TlSe-type In₀.₅Ga₀.₅Te / r²SCAN+rVV10 / absolute value of eQV_zz/h at the gallium nucleus 0.836 MHz / highest ν_NQR(Ga) 0.418 MHz / electric field gradient Vzz at Te -24.9 ×10²¹ V/m² / asymmetry parameter of the electric field gradient at Te 0.66